crystal  symmetry  system  theory  result
Sn3Si3N8  P-6  In substituting for Si, 1 in 6  r2SCAN  lattice constant a 8.388 Å; cell length c 3.203 Å; average bond length at the dopant site (4 nearest neighbors) 2.082 Å; atomic volume change ΔΩ/Ω$_{0}$ 4.553 %
PdNiGeSi  Pmn2$_{1}$  -  PET-OMat-S (machine-learned potential)  compression modulus 136 GPa
yttrium niobate  P2$_{1}$  (1 0 0) surface plane, t$_{film}$ = 5.1 Å  HSE06@PBE  CBM depth below vacuum 3.40 eV
AgAl$_{3}$  P4/mmm  silicon dopant on an aluminum site (next to 4 Ag and 8 Al), -1% equibiaxial strain parallel to (001), Si doping level 8.33%  PBE  lattice constant a 2.860 Å; cell length c 8.106 Å; average bond length at the dopant site (12 nearest neighbors) 2.869 Å; atomic volume change ΔΩ/Ω$_{0}$ 0.701 %
CdHgSSe  R3m  (11$\bar{2}$0) surface plane, t$_{film}$ = 8.5 Å  HSE06  calculated smallest direct gap 1.908 eV
MgCd3S2Se2  P3m1  Cu substituting for Mg, 1 in 4  PBEsol  lattice constant a 4.160 Å; cell length c 13.65 Å; average bond length at the dopant site (4 nearest neighbors) 2.388 Å; atomic volume change ΔΩ/Ω$_{0}$ -1.555 %
bismuth oxyselenide  I4/mmm  (1 0 0) surface plane, t$_{film}$ = 3.9 Å  PBE  calculated band gap E$_{g}$ 1.41 eV
TaVN  P4/nmm  (1 0 0) surface plane, t$_{film}$ = 6.1 Å  PBEsol  average nearest-neighbour interatomic distance 2.035 Å; vertical distance between the film's topmost and bottommost nuclei 4.580 Å; minimum nearest-neighbour distance 1.934 Å